{"compound": "pristine TiN(100)", "system": "HfCl4 adsorbed on a full inhibitor layer of trimethoxy(propyl)silane (bound by Si(nPr)(OMe)3 → SiC5H13O2* + CH3O*; 1.7 per nm²), 1.78 nm² slab cell, gas phase at 10 Pa", "method": "transition-state theory on optB88-vdW//r2SCAN+rVV10", "remark": "not checked against measurements; its electronic state is in doubt; with estimated vibrations", "log10 θeq of the intact molecule at 250 °C, neglecting reactions": -7.2}
{"compound": "amorphous SiO2 with 4.1 Si-CH3 per nm²", "system": "MoCl5 adsorbed, 1.45 nm² cell, gas at 10 Pa", "method": "transition-state theory on optB88-vdW//r2SCAN+rVV10", "remark": "not checked against measurements; one patch of a glass that a learned potential made; the slab may have a lower form", "log10 θeq of the intact molecule at 250 °C, neglecting reactions": -6.8}
{"compound": "a-Si3N4 with 4.3 NH2/nm² and 4.3 NH/nm²", "system": "H2O adsorbed on a full inhibitor layer of trichloro(propyl)silane (bound by Si(nPr)Cl3 + H* → SiC3H7Cl2* + HCl; 2.6 per nm²), 1.16 nm² slab cell, gas phase at 10 Pa", "method": "transition-state theory on HSE06-D3(BJ)//r2SCAN+rVV10", "remark": "r2SCAN+rVV10 missed its lab check on layers' densities and losses; one patch of a glass that a learned potential made; the slab has a lower form", "log10 θeq of the intact molecule at 250 °C, neglecting reactions": -8.4}
{"compound": "Ru(0001) (clean surface)", "system": "H2O adsorbed on a full inhibitor layer of acetic acid (bound by AcOH → C2H3O2* + ½ H2; 7.6 per nm²), 1.57 nm² slab cell, gas phase at 10 Pa", "method": "transition-state theory on r2SCAN+rVV10", "remark": "this method missed its lab check on layers' densities and losses; includes a rearrangement of the surface", "log10 θeq of the intact molecule at 250 °C, neglecting reactions": -6.6}
{"compound": "Cu(111) (clean surface)", "system": "iodoethane adsorbed, 0.88 nm² slab cell, gas phase at 10 Pa", "method": "transition-state theory on r2SCAN+rVV10", "log10 θeq of the intact molecule at 250 °C, neglecting reactions": -4.2}
{"compound": "amorphous Al2O3 surface bearing 7.2 OH groups per nm²", "system": "phenol adsorbed, 1.11 nm² slab cell, gas phase at 10 Pa", "method": "transition-state theory on ωB97M-V//r2SCAN+rVV10", "remark": "not checked against measurements; includes a surface proton's move; one patch of a glass that a learned potential made; the slab has a lower form", "log10 θeq of the intact molecule at 250 °C, neglecting reactions": -2.1}
{"compound": "amorphous HfO2 with 6.7 OH per nm²", "system": "HfCl4 adsorbed on a full inhibitor layer of CF3COOH (bound by CF3COOH + OH* → C2O2F3* + H2O; 4.2 per nm²), less one molecule per cell,, 1.19 nm² cell, gas at 10 Pa", "method": "transition-state theory on rev-vdW-DF2//r2SCAN+rVV10", "remark": "not checked against measurements; one patch of a glass that a learned potential made; with estimated vibrations", "log10 θeq of the intact molecule at 250 °C, neglecting reactions": -9.2}
{"compound": "amorphous WO3 with 4.1 OH per nm² (a model of tungsten's native oxide)", "system": "tetrakis(dimethylamido)hafnium adsorbed on a full inhibitor layer of bis(dimethylamino)dimethylsilane (bound by SiMe2(NMe2)2 + 2 H* → SiC4H13N* + C2H7N; 2.0 per nm²), less one molecule per cell,, 1.46 nm² cell, gas at 10 Pa", "method": "transition-state theory on r2SCAN+rVV10", "remark": "not checked against measurements; one patch of a glass that a learned potential made; with estimated vibrations", "log10 θeq of the intact molecule at 250 °C, neglecting reactions": -7.0}
{"compound": "Mo(110) (clean surface)", "system": "Mo(C6H6)2 adsorbed on a full inhibitor layer of acetic acid (bound by AcOH → C2H3O* + O* + ½ H2; 3.9 per nm²), less one molecule per cell,, 1.54 nm² slab cell, gas phase at 10 Pa", "method": "transition-state theory on optB88-vdW//r2SCAN+rVV10", "remark": "not checked against measurements; a structure isn't fully relaxed; with estimated vibrations", "log10 θeq of the intact molecule at 250 °C, neglecting reactions": -1.5}
{"compound": "AlN(0001) with 3/4 ML NH2 and 1/4 ML NH3 on the top-layer Al atoms", "system": "acetic acid adsorbed, 1.00 nm² slab cell, gas phase at 10 Pa", "method": "transition-state theory on r2SCAN+rVV10", "remark": "not checked against measurements; the polar slab has an unscreened field", "log10 θeq of the intact molecule at 250 °C, neglecting reactions": -6.7}
{"compound": "W(110) (clean surface)", "system": "AlCl3 adsorbed on a full inhibitor layer of (dimethylamino)trimethylsilane (bound by SiMe3(NMe2) → SiC5H14N* + ½ H2; 2.0 per nm²), 1.48 nm² slab cell, gas phase at 10 Pa", "method": "transition-state theory on optB88-vdW//r2SCAN+rVV10", "remark": "not checked against measurements; with estimated vibrations", "log10 θeq of the intact molecule at 250 °C, neglecting reactions": 0.0}
{"compound": "amorphous Ta2O5 surface bearing 4.7 OH groups per nm²", "system": "tetrakis(ethylmethylamido)hafnium adsorbed, 1.27 nm² slab cell, gas phase at 10 Pa", "method": "transition-state theory on r2SCAN+rVV10", "remark": "not checked against measurements; crowded by its periodic images; one patch of a glass that a learned potential made; the slab has a lower form", "log10 θeq of the intact molecule at 250 °C, neglecting reactions": -0.1}
{"compound": "amorphous InGaZnO4 surface bearing 6.9 OH groups per nm²", "system": "tricarbonyl(trimethylenemethane)ruthenium adsorbed on a full inhibitor layer of (dimethylamino)trimethylsilane (bound by SiMe3(NMe2) + H* → SiC3H9* + C2H7N; 3.4 per nm²), less one molecule per cell,, 1.16 nm² slab cell, gas phase at 10 Pa", "method": "transition-state theory on r2SCAN+rVV10", "remark": "not checked against measurements; one patch of a glass that a learned potential made; the slab has a lower form; with estimated vibrations", "log10 θeq of the intact molecule at 250 °C, neglecting reactions": -8.6}